WC predicts that a free-standing 2D crystal of ordered Hf<sub>0.5</sub>Zr<sub>0.5</sub>S<sub>2</sub> (biaxial strain ε<sub>∥</sub> = +1.5%) has an orientationally averaged effective hole mass (harmonic average) of 0.256 mₑ.
PBEsol gives La2TaNbO8 (P2) an orientationally averaged effective hole mass (harmonic average) of 1.870 mₑ.
PBE predicts that KNa<sub>2</sub>PS<sub>4</sub> (I-42m, No. 121) has an orientationally averaged effective hole mass (harmonic average) of 1.748 mₑ, an arithmetic mean of the Voigt and Reuss shear moduli of 9.44 GPa, an aggregate Young's modulus Y (VRH) of 24.87 GPa, a stiffness matrix element C11 of 48.32 GPa and a stiffness matrix element C12 of 13.51 GPa.
LDA predicts that ordered CdS<sub>0.5</sub>Se<sub>0.5</sub> (R3m, No. 160) has an orientationally averaged effective hole mass (harmonic average) of 0.171 mₑ.